Calculated properties

CFCOH on Rh(211) | detailed balance with unit sticking on optB88-vdW//rev-vdW-DF2 (remark: the same calculation in rev-vdW-DF2 missed its lab check on binding energies) | log10 of the desorption rate constant in s⁻¹ at 200 °C -29.4 | log10 of the desorption rate constant in s⁻¹ at 300 °C -21.0 | log10 of the desorption rate constant in s⁻¹ at 400 °C -15.1
cyclo[CH$_{2}$CH$_{2}$CH$_{2}$CHCH] ring on Si-terminated MoSi$_{2}$(112) (tetragonal phase) | detailed balance with unit sticking on optB88-vdW//rev-vdW-DF2 (remark: the same calculation in rev-vdW-DF2 missed its lab check on binding energies) | log10 of the desorption rate constant in s⁻¹ at 200 °C 4.2 | log10 of the desorption rate constant in s⁻¹ at 300 °C 6.6 | log10 of the desorption rate constant in s⁻¹ at 400 °C 8.3
SiH$_{3}$OC(CH$_{3}$)(CHC(CH$_{3}$)(O))* on Mo(110) | detailed balance with unit sticking on RPBE//rev-vdW-DF2 (remark: the same calculation in rev-vdW-DF2 missed its lab check on binding energies; a lower, chelated state may have been missed; some starts fell apart, so it may be short-lived) | log10 of the desorption rate constant in s⁻¹ at 200 °C -5.6 | log10 of the desorption rate constant in s⁻¹ at 300 °C -1.1 | log10 of the desorption rate constant in s⁻¹ at 400 °C 2.0
CHCNH2 adsorbed on Ni/Si-terminated NiSi(111) | detailed balance with unit sticking on r2SCAN+rVV10//rev-vdW-DF2 (remark: the same calculation in rev-vdW-DF2 missed its lab check on binding energies) | log10 of the desorption rate constant in s⁻¹ at 200 °C -18.5 | log10 of the desorption rate constant in s⁻¹ at 300 °C -12.1 | log10 of the desorption rate constant in s⁻¹ at 400 °C -7.6